Computed values

Calculations on the reaction O-[C6H15Si]* + Ru(EtCp)2 → O-Ru(EtCp)* + [C6H15Si]EtCp (Ru(EtCp)2 = bis(ethylcyclopentadienyl)ruthenium) at a full inhibitor layer of (tert-butyl)(dimethylamino)dimethylsilane (bound by SiMe2(tBu)(NMe2) + H* → SiC6H15* + C2H7N; 2.1 per nm²) on amorphous SiO2 with 4.1 OH per nm² (1.45 nm² cell, gas at 10 Pa) with transition-state theory on r2SCAN+rVV10 (remark: not checked against measurements; from a constrained structure, not a true saddle; one patch of a glass that a learned potential made; the slab has a lower form; with estimated vibrations) yield a log10 A (s⁻¹), reaction from the adsorbed state, 250 °C of 11.1 and a log10 of the rate constant from the adsorbed state in s⁻¹ at 250 °C of -48.3.
With transition-state theory on optB88-vdW//r2SCAN+rVV10, we obtain for the reaction [C3H7O]* + Hf(NMe2)4 → NMe2* + [C3H7O]Hf(NMe2)3 (Hf(NMe2)4 = tetrakis(dimethylamido)hafnium) at a full inhibitor layer of isopropanol (bound by iPrOH → C3H7O* + ½ H2; 3.4 per nm²), less one molecule per cell, on clean (111) facet of Cu (10 Pa gas pressure, 1.48 nm² cell) (remark: not checked against measurements; from a constrained structure, not a true saddle; the products lie above the transition state; the top may be a constrained point on the way into the layer; with estimated vibrations) an activation energy of the reaction from the adsorbed state, from the local Arrhenius slope at 250 °C of 0.86 eV, a log10 of the rate constant from the adsorbed state in s⁻¹ at 250 °C of 1.6, a log10(k_−1/s⁻¹) for the reverse step at 250 °C of 3.6 and a log10 of the reaction probability at 250 °C of -7.6.
Calculations on the reaction Cl* + Hf(OtBu)4 → OtBu* + HfCl(OtBu)3 (Hf(OtBu)4 = tetrakis(tert-butoxo)hafnium) on Cl-covered m-HfO2(-111) (terminal: 2.3 nm⁻², bridging: 6.9 nm⁻²) (supercell area of 1.31 nm²) with r2SCAN+rVV10 (remark: crowded by its periodic images; includes the strain of a crowded layer) yield a dTS(Hf–Cl) of the bond formed in the reaction of 2.58 Å, a dTS(O–Hf) of the bond formed in the reaction of 2.04 Å, a Hf–O separation at the saddle point for the bond that breaks of 2.90 Å, a Cl–Hf separation at the saddle point for the bond that breaks of 2.73 Å, a lower bound on the imaginary frequency of the transition state of 29 1/cm and a ZPE(TS) − ZPE(separated reactants) of 0.13 eV.
Calculations on the reaction MoO2Cl2 → MoO2Cl* + Cl* at a full inhibitor layer of aniline (bound by aniline → C6H6N* + ½ H2; 3.3 per nm²) on clean (10-10) facet of Ru (10 Pa gas pressure, 0.92 nm² cell) with transition-state theory on optB88-vdW//r2SCAN+rVV10 (remark: not checked against measurements; an unconfirmed saddle; its electronic state is in doubt; r2SCAN+rVV10's magnetism here may be an artefact; the inhibitors move aside, over an unknown barrier; the product can fall back, so it assumes a further step that takes 1 s; with estimated vibrations) yield a log10 of the net rate per site in s⁻¹ at 250 °C, for this reaction in the absence of competing ones of -9.3, a log10 of the net rate per site in s⁻¹ at 400 °C, for this reaction in the absence of competing ones of -10.2 and a log10 of the net rate per site in s⁻¹ at 550 °C, for this reaction in the absence of competing ones of -10.8.
With r2SCAN+rVV10, we obtain for a full inhibitor layer of aniline (bound by aniline → C6H6N* + H*, opening a bond of the surface) on Si0.5Ge0.5(100), with OH on each dimer's Si and H on its Ge, on alternate sides of the row (1.22 nm² cell, 3.3 molecules per nm²) (remark: this layer may not form) an E_HOMO − E_vac of the slab of -4.40 eV and a conduction band minimum of the slab relative to vacuum of -2.79 eV.
Calculations on the reaction Mo(NtBu)2(NMe2)2 → MoC12H30N4(H)* (in which the surface's Si-H bond parts, with what it took from the surface in brackets; Mo(NtBu)2(NMe2)2 = bis(tert-butylimido)bis(dimethylamido)molybdenum) on H-capped silicon (100)-(2×1) surface, one H on each atom of the dimers (supercell area of 2.36 nm²) with r2SCAN+rVV10 (remark: this method missed its lab check on barriers; from a constrained structure, not a true saddle) yield a barrier height measured from the adsorbed state of 0.39 eV and a transition-state energy relative to the separated reactants of -0.29 eV.
Calculations on Si3H8 adsorbed on bare Ge(100) in the p(2×2) buckled-dimer reconstruction (supercell area of 1.28 nm²) with r2SCAN+rVV10 yield an E_ads of the molecule (negative = bound) of -0.78 eV.
Calculations on bis(ethylcyclopentadienyl)ruthenium adsorbed on β-Si3N4(0001) functionalized with Si-H (6.0 nm⁻²) and NH (6.0 nm⁻²) (supercell area of 1.50 nm²) with transition-state theory on HSE06-D3(BJ)//r2SCAN+rVV10 (remark: not checked against measurements) yield an activation energy for molecular desorption from the Arrhenius equation at 250 °C of 0.82 eV, a log10(k_des/s⁻¹) for molecular desorption at 150 °C of 7.5, a log10(k_des/s⁻¹) for molecular desorption at 250 °C of 9.4, a log10(k_des/s⁻¹) for molecular desorption at 350 °C of 10.7 and a log10(k_des/s⁻¹) for molecular desorption at 450 °C of 11.6.
Calculations on the reaction O-H* + Mo(PhEt)2 → O-Mo(PhEt)(PhEt·H)* (Mo(PhEt)2 = bis(ethylbenzene)molybdenum) on native oxide of molybdenum, modeled as amorphous MoO3 with 4.1 OH per nm² (10 Pa gas pressure, 1.46 nm² cell) with transition-state theory on rev-vdW-DF2//r2SCAN+rVV10 (remark: this method missed its lab check on sticking probabilities; a higher saddle may lie on the way; a lower path may exist; one patch of a glass that a learned potential made; other bonds change too; the product can fall back, so it assumes a further step that takes 1 s; with estimated vibrations) yield a log10 of the net rate per site in s⁻¹ at 150 °C, for this reaction in the absence of competing ones of -13.6, a log10 of the net rate per site in s⁻¹ at 250 °C, for this reaction in the absence of competing ones of -11.1, a log10 of the net rate per site in s⁻¹ at 350 °C, for this reaction in the absence of competing ones of -9.4 and a log10 of the net rate per site in s⁻¹ at 450 °C, for this reaction in the absence of competing ones of -8.7.
Calculations on the reaction [C8H17O3P]H* + MoCl5 → [C8H17O3P]MoCl4* + HCl at a full inhibitor layer of octylphosphonic acid (bound by OctPO3H2 → PC8H18O3* + ½ H2; 5.0 per nm²), less one molecule per cell, on clean TiN(100) (supercell area of 1.78 nm²) with rev-vdW-DF2//r2SCAN+rVV10 (remark: not checked against measurements) yield a ΔEr for forming the adsorbed products from the non-interacting reactants of -0.13 eV.
Calculations on the reaction Al(iBu)3 → C12H26Al* + H* (by C-H scission; Al(iBu)3 = triisobutylaluminium) at a full inhibitor layer of butanethiol (bound by BuSH → C4H9S* + ½ H2; 6.1 per nm²), less one molecule per cell, on clean (110) facet of W (10 Pa gas pressure, 1.48 nm² cell) with transition-state theory on rev-vdW-DF2//r2SCAN+rVV10 (remark: not checked against measurements; an unconfirmed saddle; assumes that the H is carried off; the reference layer relaxed to a lower form; with estimated vibrations) yield a log10 of the net rate per site in s⁻¹ at 150 °C, for this reaction in the absence of competing ones of -10.1, a log10 of the net rate per site in s⁻¹ at 250 °C, for this reaction in the absence of competing ones of -8.9 and a log10 of the net rate per site in s⁻¹ at 350 °C, for this reaction in the absence of competing ones of -8.1.
Calculations on the reaction [C6H6N]* + MoO2Cl2 → Cl* + [C6H6N]MoO2Cl at a full inhibitor layer of aniline (bound by aniline → C6H6N* + ½ H2; 3.9 per nm²) on Mo(110), with half a layer of O in threefold hollows (2×1) (1.82 nm² cell) with rev-vdW-DF2//r2SCAN+rVV10 (remark: not checked against measurements) yield a ΔEr for forming the adsorbed products from the non-interacting reactants of -0.25 eV and an energy of the separated products relative to the separated reactants of 0.14 eV.
With transition-state theory on rev-vdW-DF2//r2SCAN+rVV10, we obtain for the reaction Ru(chd)(CO)3 → Ru(chd)(CO)2* + CO (Ru(chd)(CO)3 = tricarbonyl(1,3-cyclohexadiene)ruthenium) on amorphous WO3 surface bearing 4.1 OH groups per square nanometer, a model of the native oxide on W metal (10 Pa gas pressure, 1.46 nm² cell) (remark: not checked against measurements; one patch of a glass that a learned potential made) a −kB d ln k_des/d(1/T) of the gaseous product at 250 °C of 0.12 eV and a common logarithm of k_des in s⁻¹ for the volatile product at 250 °C of 12.6.
Calculations on tricarbonyl(trimethylenemethane)ruthenium adsorbed on hydroxylated h-La2O3(0001) with 10.0 OH nm⁻² (supercell area of 1.20 nm²) with HSE06-D3(BJ)//r2SCAN+rVV10 (remark: not checked against measurements; includes a rearrangement of the surface; the slab has a lower form; the surface has many forms, and lower ones may exist) yield an E_ads of the molecule (negative = bound) of -0.93 eV.
Calculations on the reaction O-H* + MoO2(acac)2 → O-MoO2(acac)* + Hacac (MoO2(acac)2 = bis(acetylacetonato)dioxomolybdenum) at a full inhibitor layer of aniline (bound by aniline + OH* → C6H6N* + H2O; 4.5 per nm²), less one molecule per cell, on non-crystalline Al2O3 with 7.2 surface OH groups per square nanometer (10 Pa gas pressure, 1.11 nm² cell) with transition-state theory on r2SCAN+rVV10 (remark: not checked against measurements; a higher saddle may lie on the way; crowded by its periodic images; from a constrained structure, not a true saddle; one patch of a glass that a learned potential made; the slab has a lower form; the top may be a constrained point on the way into the layer; with estimated vibrations) yield a log10 of the net rate per site in s⁻¹ at 150 °C, for this reaction in the absence of competing ones of -36.6, a log10 of the net rate per site in s⁻¹ at 250 °C, for this reaction in the absence of competing ones of -30.4 and a log10 of the net rate per site in s⁻¹ at 350 °C, for this reaction in the absence of competing ones of -26.2.
With transition-state theory on ωB97M-V//r2SCAN+rVV10, we obtain for tetrakis(dimethylamido)hafnium adsorbed on a full inhibitor layer of (dimethylamino)trimethylsilane (bound by SiMe3(NMe2) + H* → SiC3H9* + C2H7N; 2.5 per nm²) on amorphous Si2N2O surface model with NH2, OH and NH groups at respective areal densities of 1.7, 3.4 and 3.4 nm⁻² (10 Pa gas pressure, 1.18 nm² cell) (remark: not checked against measurements; one patch of a glass that a learned potential made; the slab has a lower form; with estimated vibrations) a log10 of the equilibrium fractional coverage by the intact molecule at 250 °C, ignoring reactions of -8.0.
Calculations on the reaction HfCpCl3 → C5H4Cl3Hf* + H* (by C-H scission, on the surface's metal atoms; HfCpCl3 = trichloro(cyclopentadienyl)hafnium) on bare cubic TaN(100), distorted (1.54 nm² cell) with r2SCAN+rVV10 (remark: this method missed its lab check on barriers; a structure isn't fully relaxed; the ideal slab's distortion is peculiar to this cell) yield a transition-state energy relative to the separated reactants of -2.50 eV.
With r2SCAN+rVV10, we obtain for the reaction Mo(NMe2)4 → C8H23MoN4* + H* (by C-H scission; Mo(NMe2)4 = tetrakis(dimethylamido)molybdenum) on model Ru native oxide: disordered RuO2 overlayer on Ru(0001), 3.8 OH per nm² (supercell area of 1.57 nm²) (remark: one patch of a glass that a learned potential made) a transition-state Bader charge of the reacting Ru atom of 1.20 e, a transition-state Bader charge of the reacting C atom of 0.63 e and a transition-state Bader charge of the reacting H atom of -0.09 e.